Simulation summary

We ran r2SCAN+rVV10 on one Pd atom on free-standing monolayer 1H-MoSe2 with a vacancy of one Mo and all its six Se neighbours (at the transition state for passing through) and found that its distance from the sheet's mid-plane is 0.09 Å, its Bader charge of Pd is -0.45 e, its Hirshfeld moment of Pd is 0.12 μB, its net spin moment is 0 μB, its shortest Pd-Mo distance is 2.59 Å and its deformation energy of the sheet is 1.01 eV. We ran r2SCAN+rVV10 on one Mg atom on free-standing pristine monolayer 1T-TiS2 (at the transition state for passing through) and found that its distance from the sheet's mid-plane is 0.00 Å, its Bader charge of Mg is 1.65 e, its shortest Mg-S distance is 2.39 Å, its shortest Mg-Ti distance is 2.57 Å and its deformation energy of the sheet is 3.92 eV. We ran r2SCAN+rVV10 on a single Pt atom on free-standing graphene with a V_C monovacancy, 2% biaxial tensile strain (at the energy maximum along the penetration reaction coordinate) and found that its distance from the sheet's mid-plane is 0.00 Å, its Bader charge of Pt is 0.31 e, its Hirshfeld moment of Pt is 0.00 μB, its net spin moment is 0 μB, its shortest Pt-C distance is 1.80 Å and its deformation energy of the sheet is 1.44 eV. When one Hf atom on free-standing pristine monolayer 1T-PtS2 (at the transition state for passing through) is calculated with r2SCAN+rVV10, the distance from the sheet's mid-plane is 0.00 Å, the Bader charge of Hf is 2.16 e, the Hirshfeld moment of Hf is 0.00 μB, the net spin moment is 0 μB, the shortest Hf-S distance is 2.45 Å and the shortest Hf-Pt distance is 2.55 Å. When one Re atom on free-standing monolayer 1H-WS2 with two S vacancies, one in each face and as close as they can be (at the transition state for passing through) is calculated with r2SCAN+rVV10, the distance from the sheet's mid-plane is 0.08 Å, the Bader charge of Re is -0.27 e, the Hirshfeld moment of Re is 0.36 μB, the net spin moment is 1 μB, the shortest Re-W distance is 2.22 Å and the shortest Re-S distance is 2.69 Å. When one Pd adatom on Stone-Wales-defective free-standing graphene (at the energy maximum along the penetration reaction coordinate) is calculated with r2SCAN+rVV10 (remark: the highest hop lies on one face, not in the crossing), the distance from the sheet's mid-plane is 1.49 Å, the Bader charge of Pd is 0.39 e, the Hirshfeld moment of Pd is 0.27 μB, the net spin moment is 2 μB, the shortest Pd-C distance is 1.93 Å and the deformation energy of the sheet is 7.09 eV. We ran r2SCAN+rVV10 on one K atom on a perfect, vacancy-free 1H-MoS2 ML sheet (freestanding) (at the energy maximum along the penetration reaction coordinate) and found that its distance from the sheet's mid-plane is 0.00 Å, its Bader charge of K is 0.60 e, its Hirshfeld moment of K is 0.04 μB, its net spin moment is 1 μB, its shortest K-Mo distance is 2.27 Å and its shortest K-S distance is 2.57 Å. We ran r2SCAN+rVV10 on one Al atom on free-standing monolayer 1H-MoS2 with a 21.8° tilt boundary of pentagons and heptagons, with Mo-Mo bonds (at the transition state for passing through) (remark: the top is a crossing of two electronic states) and found that its distance from the sheet's mid-plane is 1.96 Å, its Bader charge of Al is 1.71 e, its Hirshfeld moment of Al is 0.28 μB, its net spin moment is 1 μB, its shortest Al-S distance is 2.30 Å and its shortest Al-Mo distance is 2.73 Å. When isolated Hf atom on a suspended pristine 1T-HfS2 monolayer (at the relaxed adatom position) is calculated with r2SCAN+rVV10 (remark: this method missed its lab check), the distance from the sheet's mid-plane is 2.40 Å. When one Mo atom on free-standing monolayer 1H-MoS2 with two S vacancies, one in each face and as close as they can be, at 6% biaxial tension (where it lands) is calculated with r2SCAN+rVV10 (remark: this method missed its lab check), the distance from the sheet's mid-plane is 1.27 Å. When one Zn atom on a perfect, vacancy-free 1H-WSe2 ML sheet (freestanding) (at the energy maximum along the penetration reaction coordinate) is calculated with r2SCAN+rVV10, the distance from the sheet's mid-plane is 1.52 Å, the Bader charge of Zn is 0.46 e, the Hirshfeld moment of Zn is 0.02 μB, the net spin moment is 0 μB, the shortest Zn-Se distance is 2.23 Å and the shortest Zn-W distance is 2.58 Å. We ran r2SCAN+rVV10 on a single P atom on freestanding 1L h-BN with one V_B defect (atom at the site where it lands) and found that its distance from the sheet's mid-plane is 0.95 Å, its Bader charge of P is 2.09 e, its magnetic moment in the PAW sphere of P is 0.00 μB, its shortest distance from the guest P to the sheet's N is 1.71 Å, its largest displacement of an atom of the sheet is 0.72 Å and its net spin moment is 0.00 μB.